Calculated properties

formula, space group, case, theory, remark, result
wurtz-stannite Ag2CdSiS4, -, "Ag–Cd exchange defect, charge: 0", r2SCAN meta-GGA, -, energy to exchange two nearby atoms 0.22 eV
cubic Na3SbO3, I-43m, Cl_O, HSE06 hybrid DFT, -, transition level above valence band (+1/0) 1.96 eV; transition level below conduction band (+1/0) 2.13 eV; transition level above valence band (0/-1) 3.00 eV; transition level below conduction band (0/-1) 1.08 eV
diamond cubic Si, Fd-3m, Ge_Si-Au_Si, HSE06 hybrid DFT, at or just beyond a band edge in HSE06, transition level above valence band (+2/+1) -0.06 eV; transition level below conduction band (+2/+1) 1.21 eV; transition level above valence band (-1/-2) 1.20 eV; transition level below conduction band (-1/-2) -0.06 eV
double perovskite NaCa2IO6, -, Na_Ca, r2SCAN with HSE06 band edges, further charges may be stable, zero phonon line (electron capture at charge 0) 3.41 eV; relaxation energy (electron capture at charge 0) 1.29 eV; mean phonon energy (electron capture at charge 0) 56 meV; lower bound on the Huang Rhys factor (electron capture at charge 0) 23.3; classical barrier to nonradiative capture (electron capture at charge 0) 0.87 eV; emission peak if radiative (electron capture at charge 0) 2.12 eV
cubic HfV2O7, Pa-3, Mo_V, DD-RSH-CAM, further charges may be stable, transition level above valence band (+1/0) 3.76 eV; transition level below conduction band (+1/0) 2.32 eV
monoclinic CsAuCl4(111), C2/c, "terminated by Cl over Cl, Cl, Cl and Cs, from the bulk band edges", HSE06 hybrid DFT, -, ionization energy 8.10 eV
InGeSe, R-3m, "As on Se's site, in the growth that favours it most", r2SCAN+rVV10 with HSE06 band edges, -, formation energy with Fermi level in mid gap 0.64 eV
trigonal Ti2SnO6, P-31m, H_i, DD-RSH-CAM, -, transition level above valence band (+1/0) 4.37 eV; transition level below conduction band (+1/0) 0.00 eV
wurtzite GaN, P63mc, Si on Ga's site next to Si on Ga's site, HSE06 hybrid DFT, -, binding energy (positive if they attract) (Fermi level at the valence band's top) -0.59 eV; binding energy (positive if they attract) (Fermi level at mid-gap) -0.59 eV; binding energy (positive if they attract) (Fermi level at the conduction band's bottom) -0.59 eV; binding energy (positive if they attract) (between neutral defects) -0.59 eV
SrRuO3, Pnma, dilute Y solute, r2SCAN meta-GGA, it replaces Ru, heat of solution at saturation 0.48 eV; change of volume 14.7 Å³ per solute atom
monoclinic Y3Pt4Ge6, P21/m, "neutral V_Ge, 2e (0.38, 0.25, 0.5), Ge-rich environment", r2SCAN meta-GGA, -, formation energy 0.58 eV
hexagonal K2HfH6, P-62m, "V_K, chemical potential limit: equilibrium with host decomposition phases", r2SCAN with HSE06 band edges, further charges may be stable, formation energy with Fermi level in mid gap 1.96 eV
rock-salt NaI, -, "I vacancy migration, q = +1", CCSD(T) embedded in RPA+, -, "migration barrier (one hop, over the shortest distance, 4.57 Å) 0.78 eV"
LiGaSiO4, Pna21, "(010) surface, ending in Li (out of LiGa) over O, SiO2, O, Ga (out of LiGa) and LiGa", r2SCAN meta-GGA, -, outer atoms move out from slab middle (Li) 0.02 Å
rhombohedral RbSmO2, R-3m, Sm_Rb, r2SCAN with HSE06 band edges, further charges may be stable, unpaired electrons outside 4f shells (charge +2) 0.00; unpaired electrons outside 4f shells (charge +1) 1
monoclinic Cs2RbGe2Br7, C2/m, "V_Cs, chemical potential limit: equilibrium with host decomposition phases", r2SCAN+rVV10 with HSE06 band edges, -, formation energy with Fermi level at valence band top (charge 0) 0.80 eV; formation energy with Fermi level at valence band top (charge -1) 0.80 eV
BaY2Si2O7F2, P-1, "F vacancy, site 2i at 0.35 0.48 0.07", r2SCAN with HSE06 band edges, further charges may be stable, emission width at 300 K (hole capture at charge 0) 0.77 eV
monoclinic Ag2HgSnTe3S, Cm, Sr_Ag, r2SCAN+rVV10 with HSE06 band edges, -, transition level above valence band (+1/0) 0.55 eV; transition level below conduction band (+1/0) 0.01 eV
rhombohedral ScCl3, R-3, -, r2SCAN+rVV10, -, exfoliation energy 10.9 meV/Å²; exfoliation energy 48 meV/atom; layer ionisation energy 8.54 eV; layer electron affinity 4.22 eV; layer thickness between outermost nuclei 2.83 Å
wurtzite AlN, P63mc, Sc_Al-Hf_Al, r2SCAN meta-GGA, -, transition level above valence band (+1/0) 3.84 eV; transition level above valence band (0/-1) 4.59 eV
Ni3PtSi2, P4mm, "(111) surface, ending in Si over Pt and, on the other side, ending in Si over Ni", r2SCAN meta-GGA, -, mean surface energy 1.60 J/m²; mean tensile surface stress averaged over directions 3.0 N/m
zinc-blende SiGe, F-43m, "Sn on Ge's site, an ordered alloy", HSE06 hybrid DFT, Sn_Ge(0) can rearrange into a lower defect, net spin moment (charge 0) 0 μB
orthorhombic MgZnSe2, Pmn21, Li_Zn, r2SCAN+rVV10 with HSE06 band edges, further charges may be stable, transition level above valence band (0/-1) 0.59 eV; transition level below conduction band (0/-1) 2.39 eV
monoclinic Ba2ZnO3(10-1), C2/c, terminated by BaZn over BaO2, r2SCAN meta-GGA, -, outer atoms move out from slab middle (Ba) -0.29 Å; outer atoms move out from slab middle (Zn) -0.37 Å